Computed values

formula & symmetry & method & remark & result \\
\hline
AsSY & No. 62 & r2SCAN with spin–orbit coupling & The undoped crystal's own electrons and holes change the coefficient by 10 μV/K or more up to 10¹⁹ per cm³ at 300 K, up to 10¹⁹ at 600 K and up to 10²⁰ at 900 K, and the second set's often at heavier doping and lower temperature too. Those values, of which some even have their sign reversed, hang on the gap, and on giving electrons and holes the same relaxation time. r2SCAN usually makes a gap too narrow. HSE06 gives these bands a gap of 0.09 eV & undoped carriers of each sign (300 K) 3.5e+18 per cm³; undoped carriers of each sign (600 K) 1.5e+19 per cm³; undoped carriers of each sign (900 K) 3.2e+19 per cm³ \\
orthorhombic LaS$_2$ & - & r2SCAN with spin–orbit coupling & The undoped crystal's own electrons and holes change the coefficient by 10 μV/K or more up to 10¹⁸ per cm³ at 900 K, and the second set's often at heavier doping and lower temperature too. Those values hang on the gap, and on giving electrons and holes the same relaxation time. r2SCAN usually makes a gap too narrow. HSE06 gives these bands a gap of 1.30 eV & undoped carriers of each sign (600 K) 1e+16 per cm³; undoped carriers of each sign (900 K) 3.5e+17 per cm³ \\
As$_2$SnZn & No. 160 & HSE06 with spin–orbit coupling & - & undoped carriers of each sign (300 K) 8.5e+17 per cm³; undoped carriers of each sign (600 K) 4.4e+18 per cm³; undoped carriers of each sign (900 K) 1.2e+19 per cm³ \\
Hf2ZrNi4Bi2Sb2 & I-42m & HSE06 with spin–orbit coupling & - & undoped carriers of each sign (300 K) 2e+14 per cm³; undoped carriers of each sign (600 K) 2.3e+17 per cm³; undoped carriers of each sign (900 K) 3.5e+18 per cm³ \\
S$_2$Se & No. 1 & r2SCAN with spin–orbit coupling & - & undoped carriers of each sign (900 K) 4.7e+15 per cm³ \\
Al$_2$As$_3$Ga & No. 9 & r2SCAN with spin–orbit coupling & - & undoped carriers of each sign (900 K) 2.4e+15 per cm³ \\
In$_2$S$_3$SeZn & No. 10 & r2SCAN with spin–orbit coupling & - & undoped carriers of each sign (900 K) 2.1e+15 per cm³ \\
Al$_2$AuCuTe$_4$ & No. 82 & r2SCAN with spin–orbit coupling & - & undoped carriers of each sign (600 K) 1.6e+14 per cm³; undoped carriers of each sign (900 K) 1.7e+16 per cm³ \\
Se$_3$Sn & No. 11 & HSE06 with spin–orbit coupling & - & undoped carriers of each sign (300 K) 2e+20 per cm³; undoped carriers of each sign (600 K) 2.5e+20 per cm³; undoped carriers of each sign (900 K) 3.2e+20 per cm³ \\
Ca$_6$GaN$_5$ & No. 193 & r2SCAN with spin–orbit coupling & The undoped crystal's own electrons and holes change the coefficient by 10 μV/K or more up to 10¹⁹ per cm³ at 900 K, and the second set's often at heavier doping and lower temperature too. Those values, of which some even have their sign reversed, hang on the gap, and on giving electrons and holes the same relaxation time. r2SCAN usually makes a gap too narrow. HSE06 gives these bands a gap of 1.63 eV & undoped carriers of each sign (600 K) 5.2e+15 per cm³; undoped carriers of each sign (900 K) 3.4e+17 per cm³ \\
Cu2SnSeS2 & Cmc21 & HSE06 with spin–orbit coupling & - & undoped carriers of each sign (600 K) 4.9e+16 per cm³; undoped carriers of each sign (900 K) 8e+17 per cm³ \\
As$_4$Be$_2$GeSi & No. 82 & r2SCAN with spin–orbit coupling & The undoped crystal's own electrons and holes change the coefficient by 10 μV/K or more up to 10¹⁸ per cm³ at 900 K, and the second set's often at heavier doping and lower temperature too. Those values hang on the gap, and on giving electrons and holes the same relaxation time. r2SCAN usually makes a gap too narrow. HSE06 gives these bands a gap of 1.15 eV & undoped carriers of each sign (600 K) 1.2e+16 per cm³; undoped carriers of each sign (900 K) 3.3e+17 per cm³ \\
As$_3$Ge$_2$PZn$_2$ & No. 5 & HSE06 with spin–orbit coupling & - & undoped carriers of each sign (900 K) 1e+16 per cm³ \\
MgSb$_4$Se$_7$ & No. 12 & r2SCAN with spin–orbit coupling & The undoped crystal's own electrons and holes change the coefficient by 10 μV/K or more up to 10¹⁸ per cm³ at 600 K and up to 10¹⁹ at 900 K, and the second set's often at heavier doping and lower temperature too. Those values, of which some even have their sign reversed, hang on the gap, and on giving electrons and holes the same relaxation time. r2SCAN usually makes a gap too narrow. HSE06 gives these bands a gap of 0.58 eV & undoped carriers of each sign (300 K) 1.2e+15 per cm³; undoped carriers of each sign (600 K) 4.3e+17 per cm³; undoped carriers of each sign (900 K) 4.6e+18 per cm³ \\
BCoW & No. 62 & r2SCAN with spin–orbit coupling & The undoped crystal's own electrons and holes change the coefficient by 10 μV/K or more up to 10²¹ per cm³ at 300 K, up to 10²¹ at 600 K and up to 10²¹ at 900 K, and the second set's often at heavier doping and lower temperature too. Those values, of which some even have their sign reversed, hang on the overlap, and on giving electrons and holes the same relaxation time. r2SCAN can close a real gap. HSE06 gives these bands no gap & undoped carriers of each sign (300 K) 1.1e+21 per cm³; undoped carriers of each sign (600 K) 1.3e+21 per cm³; undoped carriers of each sign (900 K) 1.7e+21 per cm³ \\
Sr2ZnAs2 & Cmc21 & r2SCAN with spin–orbit coupling & The undoped crystal's own electrons and holes change the coefficient by 10 μV/K or more up to 10¹⁸ per cm³ at 900 K, and the second set's often at heavier doping and lower temperature too. Those values hang on the gap, and on giving electrons and holes the same relaxation time. r2SCAN usually makes a gap too narrow. HSE06 gives these bands a gap of 1.12 eV & undoped carriers of each sign (600 K) 3.5e+15 per cm³; undoped carriers of each sign (900 K) 1.4e+17 per cm³ \\